crystal; theory; remark; result
orthorhombic Bi2GeO5(100) with a cubic ScRh3(100) overlayer; r2SCAN+rVV10 with HSE06 band edges; this method failed a lab check: a barrier's change between two metals on one substrate; "electron Schottky barrier 1.06 eV; hole Schottky barrier 2.47 eV"
hexagonal manganese telluride (10-12) with a cubic copper(110) overlayer; r2SCAN+rVV10 with HSE06 band edges; this method failed a lab check: a barrier's change between two metals on one substrate; "electron Schottky barrier 0.588 eV; hole Schottky barrier 0.477 eV"
P213 CoSi(110) on C2/m Ga4GeO8(001); r2SCAN+rVV10 with HSE06 band edges; this method failed a lab check: a barrier's change between two metals on one substrate; "electron Schottky barrier 0.665 eV; hole Schottky barrier 3.58 eV"
titanium(0001)/BaO-ended barium zirconate (001) (cubic perovskite type) interface; r2SCAN+rVV10 with HSE06 band edges; -; electron Schottky barrier 0.407 eV